Computed values

- triclinic Fe3Co (space group P-1): r2SCAN calculated bandgap 0.0 eV
- C22H20Ag2F6N4O6S2 (space group P-1): r²SCAN+rVV10 mean Bader basin volume V_Bader of Ag 21.2 Å3, mean Bader basin volume V_Bader of C 8.9 Å3, mean Bader basin volume V_Bader of O 16.9 Å3, mean Bader basin volume V_Bader of N 14.7 Å3, mean Bader basin volume V_Bader of H 5.9 Å3, mean Bader basin volume V_Bader of S 4.9 Å3
- orthorhombic Mg2GaAl2 (space group Cmmm): r2SCAN absolute value of the nuclear quadrupole coupling constant of gallium 15.8 MHz, Ga NQR frequency ν_NQR (highest line) 7.94 MHz, zz component of the Al electric-field-gradient tensor in its principal axis system -1.13 ×10²¹ V/m², η of the EFG at Al 0.92, absolute value of the nuclear quadrupole coupling constant of aluminum 4.01 MHz, Al NQR frequency ν_NQR (highest line) 1.07 MHz
- Ni2PdF6 (space group P-31m): r²SCAN+U shifted to the HSE06 gap zero-frequency electronic refractive index 1.65, high-frequency dielectric constant ε∞ 2.71, refractive index at 589 nm 1.67, long-wavelength Δn 0.012, Δn at 589 nm 0.011, Vd 33